r2SCAN run on tau1-Fe3Al3Si2 finished: density = 5.07 g/cm³, energy above competing phases = 95 meV/atom, cohesive energy = 4.45 eV/atom, states at Fermi level = 0.33 per eV per atom
r2SCAN run on CuGa7As6Te2 (P-4m2) finished: density = 5.46 g/cm³, energy above competing phases = 10 meV/atom, cohesive energy = 3.25 eV/atom
r2SCAN run on NiCo3Sb3S5 (R3) finished: density = 6.43 g/cm³, energy above competing phases = 90 meV/atom, cohesive energy = 3.75 eV/atom, states at Fermi level = 0.25 per eV per atom
PBEsol run on DyCuPb (P63mc, no. 186) finished: density = 11.12 g/cm³, energy above competing phases = 14 meV/atom, states at Fermi level = 0.14 per eV per atom
r2SCAN run on Ba3AlO5 (I4/mcm, no. 140) finished: density = 5.65 g/cm³, energy above competing phases = 53 meV/atom, cohesive energy = 5.49 eV/atom, states at Fermi level = 0.51 per eV per atom
r2SCAN run on hexagonal close-packed Tc finished: density = 11.45 g/cm³, cohesive energy = 6.26 eV/atom, states at Fermi level = 0.898 per eV per atom [observed: density 11.5 g/cm³ (hexagonal, 293.15 K), cohesive energy 678 kJ/mol (sublimation enthalpy at 298 K)]
r2SCAN run on ordered Ba0.5Ca0.5Sn (Pmmn, no. 59) finished: density = 4.91 g/cm³, energy above competing phases = 23 meV/atom, cohesive energy = 3.44 eV/atom, states at Fermi level = 0.37 per eV per atom
r²SCAN0 run on Sr23Ca8HoO32 (P4/mmm, no. 123) finished: density = 4.88 g/cm³, energy above competing phases = 55 meV/atom
r²SCAN+U run on ordered CuGa0.25Al1.75O4 (P2/m, no. 10) finished: density = 4.82 g/cm³, energy above competing phases = 45 meV/atom
r2SCAN run on CaMgGeO4 (Pnma, no. 62) finished: density = 3.73 g/cm³, energy above competing phases = 0 meV/atom, cohesive energy = 5.40 eV/atom
r2SCAN run on Bi2Ti2O7 (Fd-3m) finished: density = 7.56 g/cm³, energy above competing phases = 56 meV/atom, cohesive energy = 5.45 eV/atom
r2SCAN run on La3PBr3 (I4132, no. 214) finished: density = 5.17 g/cm³, energy above competing phases = -22 meV/atom, cohesive energy = 4.73 eV/atom, states at Fermi level = 0.49 per eV per atom
vdW-DF3-opt2 run on beta-LiAsSe2 finished: density = 4.64 g/cm³, energy above competing phases = -10 meV/atom
r²SCAN+rVV10 run on MgBeSn2As4 (I-42m, no. 121) finished: density = 4.84 g/cm³, energy above competing phases = 15 meV/atom, cohesive energy = 3.42 eV/atom
r2SCAN run on NaTaN2 (P2/c, no. 13) finished: density = 8.06 g/cm³, energy above competing phases = -167 meV/atom, cohesive energy = 5.77 eV/atom
r²SCAN+rVV10 run on Zr4GaN2 (Cmcm, no. 63) finished: density = 7.06 g/cm³, energy above competing phases = 36 meV/atom, cohesive energy = 6.64 eV/atom, states at Fermi level = 0.34 per eV per atom